Computed values

Calculations on the (110) surface of NbV3O10 in P21 with r2SCAN yield a surface energy per unit area of 0.51 J m-2.

Calculations on YO in R-3m with r2SCAN yield a heat of formation of -3.14 eV per atom.

Calculations on Ag15Sn7TcBSe8S16 in P1 with HSE06 yield a computed energy band gap of 1.05 eV.

With HSE06, we obtain for HgIn2S4 thiospinel a computed energy band gap of 1.42 eV. Experimentally, it has a band gap of 2.0 eV (spinel, 300 K, direct, optical).

With r2SCAN, we obtain for Ca5LaCu16Al7 in Cm a density ρ of 5.19 g/cc, a ΔE vs. competing phases of 62 meV/atom, an E_coh per atom of 3.73 eV per atom and a DOS(EF) of 0.43 per eV per atom.

With r²SCAN+rVV10, we obtain for Pb2Ta2O7 in Ima2 a shear modulus of 76 GPa and a Young's modulus E of 193 GPa.

Calculations on the (100) surface of Ti3VC3N in I4_132 with r2SCAN yield a surface energy per unit area of 1.59 J m-2.

With LDA, we obtain for RbTiO2 in R-3m a shear modulus of 85 GPa and a Young's modulus E of 211 GPa.

With r²SCAN+rVV10, we obtain for the (0001) surface of Tl2NbSe2 in R3m a WF of 3.54 eV.

With r2SCAN, we obtain for CuAuGa in P-62m a V/N of 14.8 A^3/atom.

With r2SCAN, we obtain for CaSb2O4 in P42/mbc an average electron effective mass of 1.02 m₀.

Calculations on the (101) surface of lambda-SmBO3 with r2SCAN yield a surface energy per unit area of 1.16 J m-2.

Calculations on Nb2AuC in R-3m with r2SCAN yield a V/N of 15.0 A^3/atom.

With PET-MAD, on structures that it relaxed and DFT didn't, we obtain for the (001) surface of Pt2SbTe3 in P-1 (remark: on (001), C next to Sb, H to Te) an Ea(CH4(g) dissociative adsorption, MLIP//MLIP) of 2.27 eV, an activation energy for CH4* dissociation (ML potential energies and geometries) of 2.47 eV, a MLIP transition-state energy for CH4 dissociation on MLIP-relaxed structures of 2.27 eV and a co-adsorption energy of neighbouring CH4 fragments from a machine-learning interatomic potential at its own optimised geometries of 1.15 eV.

Calculations on Sc2TaNb20S40 in P-1 with LDA yield a net spin moment of 0.00 μ_B/atom.

Calculations on LiGdSiO4 in Pnma (compare: structure) with LDA yield a volume V calculated within the local density approximation (LDA) of 11.63 A^3/atom, a LDA-calculated formation enthalpy ΔHf at 0 K of -3.272 eV per atom and a maximum local magnetic moment (LDA) of 6.76 μB.

Calculations on NdTa26C27 in Fm-3m with r2SCAN yield a shear modulus of 218 GPa and a Young's modulus E of 535 GPa.

Calculations on the (100) surface of SrHo2Te4 in Pnma (against: TiO2) with r²SCAN+rVV10 (remark: 4f levels left out) yield a semilocal ionization energy of 4.48 eV and an electron affinity χ from a semilocal functional of 3.41 eV.

With r²SCAN+U, we obtain for La3Bi5O12 in P1 a net spin moment of 0.00 μ_B/atom.

Calculations on LiZnGa3As4 in P-42m with HSE06 yield a computed energy band gap of 1.09 eV.

Calculations on Mg13ZnGe14Sb27P in P1 with HSEsol yield a V/N of 29.9 A^3/atom.

With LDA, we obtain for the (11-20) surface of gamma-MoC in P-6m2 a surface energy per unit area of 3.96 J m-2.

Calculations on SrYRh2 in Pmmn with PBEsol yield a V/N of 23.8 A^3/atom.

Calculations on ordered ZnSe0.5S0.5 in P-4m2 with r²SCAN+rVV10 yield a heat of formation of -0.89 eV per atom.

Calculations on Rh3In2Al in P2/m with r2SCAN yield a shear modulus of 62 GPa and a Young's modulus E of 167 GPa.

With r²SCAN+rVV10, we obtain for Ba2BiInS5 in Cmc2_1 a shear modulus of 23 GPa and a Young's modulus E of 60 GPa.

Calculations on NdZnAsO in R-3m with r2SCAN yield a density ρ of 6.65 g/cc and a ΔE vs. competing phases of 10 meV/atom.

With r2SCAN, we obtain for Sr2HfGeO6 in I4/m an electron DOS mass of 0.78 m₀, a DOS effective mass md* for holes of 5.64 m₀, a smallest vertical gap to the next band up among states near the conduction band edge of 0.66 eV, a lightest principal electron mass of 0.49 m₀, an electron effective mass in the heaviest direction of 0.51 m₀ and a magnitude of the exchange splitting of the conduction band edge of 0.00 eV.

With r2SCAN, we obtain for SrCaO(O2) in P4/nmm a net spin moment of 0.00 μ_B/atom.

With r²SCAN+rVV10, we obtain for Mg2IrGa in P6_3/mmc a density ρ of 7.48 g/cc, a ΔE vs. competing phases of -38 meV/atom, an E_coh per atom of 4.04 eV per atom and a DOS(EF) of 0.51 per eV per atom.

Calculations on FeReO5 in P4/n with r²SCAN+U yield a shear modulus of 23 GPa and a Young's modulus E of 53 GPa.

Calculations on the (110) surface of A15 Ti3Pt with r2SCAN yield a surface energy per unit area of 2.28 J m-2.